DFT results

[transition-state theory on r2SCAN+rVV10 (no better than guessing on published processes)] bare W(110) versus amorphous Si3N4 with 4.3 NH2 and 4.3 NH per nm², initial uptake of dichlorobis(cyclopentadienyl)hafnium after the inhibitor acetic acid (100 Pa; a layer with a one-molecule gap in each cell wherever it stays), P_prec = 10 Pa (remark: this method missed its lab check on sticking probabilities; first steps on ideal surfaces, not a film's selectivity; one patch of a glass that a learned potential made; the limits are for a further step that takes 1 s or no time; the reference surface relaxed to a lower form; the slab has a lower form; this approach missed its lab check on selectivity; uptake on Si3N4 may be too low; uptake on W(110) is rough): log10 uptake-rate ratio, W(110) over Si3N4, at 150 °C (lower bound) = 3.2, log10 uptake-rate ratio, W(110) over Si3N4, at 250 °C (lower bound) = 0.4, log10 uptake-rate ratio, W(110) over Si3N4, at 350 °C (lower bound) = 0.3, orders of magnitude by which uptake on W(110) is faster than on Si3N4 at 150 °C, upper limit = 7.5, orders of magnitude by which uptake on W(110) is faster than on Si3N4 at 250 °C, upper limit = 6.4, orders of magnitude by which uptake on W(110) is faster than on Si3N4 at 350 °C, upper limit = 5.5
[PBEsol + harmonic transition-state theory on rescaled r2SCAN geometries and vibrations] Ni3Si (trinickel silicide) [Pm-3m], hydrogen interstitial migration, without tunneling correction, p(H2) = 1 bar, dilute limit assumed, compound formation ignored (remark: not checked against measurements): log10 P (permeability in atoms/m/s, T = 800 °C) = 14.8
[B2GP-PLYP-D3(BJ)//ωB97X-D3(BJ)] the gas-phase dissociative ionization e⁻ + SiMe2I2 → SiMe2I⁺ + I + 2 e⁻ (remark: not checked against measurements): thermochemical reaction threshold ΔE(0 K) = 9.86 eV
[harmonic transition-state theory on r2SCAN+rVV10//rev-vdW-DF2] N2_ad → 2 N_ad on Mo(110) with a preadsorbed F layer of 10.7 atoms nm⁻², surface cell area 1.12 nm² (remark: the same calculation in rev-vdW-DF2 missed its lab check on clean surfaces' barriers; the layer has a lower arrangement that the search missed; the layer rearranges into a higher form than its reference, and a lower one may exist; any barrier to entering the layer is left out): decadic logarithm of the reactive sticking coefficient at 300 °C in the absence of blocking by the layer = -0.4
[r2SCAN+rVV10] free-standing (101) slab of polar orthorhombic (Pca21) HfO2 with 8 cation layers, uncapped film with its in-plane lattice relaxed, polar direction c, areas of the unrelaxed cut, sides named by that cut's polarization (remark: not checked against measurements; the film left that phase as it relaxed, and what it became depends on the search): lower principal in-plane strain from the bulk's lattice (positive if tensile) = -9.99 %, higher principal in-plane strain from the bulk's lattice (positive if tensile) = 4.78 %, energy gained by relaxing the in-plane lattice = 239.4 meV per cation
[HSE06-D3//r2SCAN+rVV10] H2O adsorbate on β-phase Si3N4(0001) with 6.0 Cl and 6.0 NH per nm², non-dissociative adsorption, θ = 0.67 nm⁻² (remark: not checked against measurements; at best metastable, as a reacted form is lower in r2SCAN+rVV10): adsorption energy E_ads (negative = exothermic) = -0.15 eV
[GGA-PBEsol] PbTiO3 in its perovskite form, (001) film at -1% biaxial strain, space group Cm, pseudocubic axes a ≤ b, single domain at 0 K and fixed strain (remark: the same calculation in r2SCAN+rVV10 missed its lab check; functionals disagree over twofold along one direction; functionals give different space groups; the cell is polar, so this may be a frozen ferroelectric's response): smallest eigenvalue of the static dielectric tensor = 37.0, intermediate principal value of the static permittivity tensor = 299, largest principal component of the total (electronic + ionic) static dielectric tensor = 329
[scalar-relativistic r2SCAN] two-atom system of uncharged S and K in free space, lowest of the calculated electronic states: relative energy E_rel of the second-lowest vs. the lowest electronic configuration found at 0.15 Å = 0.99 eV, relative energy E_rel of the second-lowest vs. the lowest electronic configuration found at 0.2 Å = 0.85 eV, relative energy E_rel of the second-lowest vs. the lowest electronic configuration found at 0.25 Å = 1 eV, relative energy E_rel of the second-lowest vs. the lowest electronic configuration found at 0.3 Å = 0.90 eV, relative energy E_rel of the second-lowest vs. the lowest electronic configuration found at 0.35 Å = 0.23 eV, relative energy E_rel of the second-lowest vs. the lowest electronic configuration found at 0.4 Å = 0.29 eV